First-principles data

Tl2U3S8 (C2/m) was studied in HSE06, where its computed minimum direct energy gap equals 0.33 eV.

Y2Te3 (yttrium(III) telluride) (C2/c) was studied in HSE06, where its computed minimum direct energy gap equals 1.34 eV, its computed band gap with SOC equals 0.83 eV and its computed minimum vertical band gap in the presence of SOC equals 1.30 eV.